Computed values

compound	symmetry	case	theory	remark	result
pristine monoclinic HfO₂(1̄11)	-	O atom (bonded to C, and to Hf of the surface) of intact adsorbed EtCOOH, coverage = 0.76/nm2	PBEsol ΔSCF on r²SCAN+rVV10 geometries	its lab check passed, but had no case like this; at best metastable, as a reacted form is lower; a bond of the surface opens	E_B(O 1s) (adsorbate-free surface E_vac = 0, calibrated to one experimental line) 536.52 eV; binding energy offset of the oxygen 1s photoemission peak from the substrate's own peak 0.87 eV
Cu3Al	Pmmn	free-standing 0.64 nm thick (010) film, with the a axis shorter than b, 5 atomic layers, both faces Al/Cu-terminated, 300 K, current along [100]	RPBE on rescaled r²SCAN geometries	not checked against measurements	ballistic electrical conductance per unit transverse length 9.39 G₀/nm; area-specific ballistic conductance G_bal/A 1.11 ×10¹⁵ S/m²; area-normalized ballistic conductance relative to bulk 1.09; (σ/τ)/(σ/τ)_bulk at equal constant τ 0.913